Pd7CuAg4 (P-3m1) was studied in r²SCAN, where its reflectivity at 450 nm equals 57 %, its reflectivity at 550 nm equals 59 %, its reflectivity at 633 nm equals 64 % and its reflectivity at 650 nm equals 64 %.